Computed values

LaYO₄ (Cm) / r2SCAN / mean atomic volume: 14.1 Å³/atom